* CaIn₂Ir₄Sn₄, (001) film, around 14 Å in thickness, indices relative to the ordered structure's axes: HSE12 vacuum work function 4.83 eV
* monoclinic Ru₆ZnSi₅ [#12], neutral Zn_Ru (next to 6 Ru, 6 Si and 2 Zn), 24-atom host supercell, chemical potentials taken from the elemental phases: DFT-r2SCAN ΔEf 2.27 eV
* YRh2Ga2, (100) film, about 8 Å thick (on the ordered crystal's own axes), with Zn for the outermost Ga: DFT-r2SCAN vacuum work function 4.16 eV
* tetragonal CaAu₂Ge₂ [#139], neutral Hᵢ, simulation box of 25 atoms: DFT-r2SCAN mean density of states in a window of roughly ±0.4 eV centred on EF 0.295 states/eV per atom
* monoclinic V₃GaO₈ [#8]: vdW-DF (remark: doubtful: it includes the strain energy of another functional's geometry) ΔEf -2.47 eV per atom
* (0001)-oriented hexagonal CdO surface [#194], 9.5 Å thick: DFT-r2SCAN ionization potential 5.45 eV
* Rh5Cu [C2/m], (110) surface, 13.6 Å film: AM05 (remark: doubtful: it includes the strain energy of another functional's geometry) γ_surf 2.88 J/m²
* orthorhombic GeSiCSn [#24], N_C, 1 in every 8 substituted: WC (remark: doubtful: it includes the strain energy of another functional's geometry) substitution energy -1.17 eV
* monoclinic ordered VSe₀.₂₅S₀.₇₅ [#6]: PET-OMat-S (machine-learned potential) speed of sound (shear waves, polycrystal) 3.699 km s⁻¹, θD^el 504.7 K
* rhombohedral CaCuZnAl [#160], neutral V_Zn, simulation box of 32 atoms: DFT-r2SCAN mean radial shift ⟨Δr⟩ of the defect's first neighbours (negative if inward) -0.014 Å, maximum displacement of a host atom from its unrelaxed position 0.175 Å
* (11-20)-oriented rhombohedral InAu₂SbBi₂ surface [#160], 7.1 Å thick: mBEEF (remark: doubtful: it includes the strain energy of another functional's geometry) γ_surf 0.42 J/m²
* (100)-oriented monoclinic AgAl surface [#12], 12.2 Å thick: vdW-DF-C09 mean density of states in a window of roughly ±0.2 eV centred on EF 0.377 states/eV per atom
* (110)-oriented tetragonal NbRu₃Ge₂ surface [#123], 10.6 Å thick: DFT-r2SCAN vacuum work function 4.45 eV
* triclinic In₃Ga₄As₂Sb₅ [#1], neutral V_Sb (site 3 of 5), 28-atom host supercell, chemical potentials taken from the elemental phases: TM (remark: doubtful: it includes the strain energy of another functional's geometry) ΔEf 2.73 eV
* (101)-oriented tetragonal NaBeP surface [#129], 13.0 Å thick: sX-LDA electron affinity χ 3.89 eV
* monoclinic IrNiSe₄ [#12], sheet, 1L nanosheet: DFT (LDA) vacuum work function 5.38 eV